strained cells' levels (r2SCAN, without spin-orbit coupling) run on hexagonal barium gallium nitride Ba₃GaN₃ (P6₃/m) finished: deformation potential constant for holes = 1.1 eV
strained cells' levels (r2SCAN, without spin-orbit coupling) run on orthorhombic sodium platinum oxide Na₂PtO₂ (Immm) finished: deformation potential constant for holes = 1.8 eV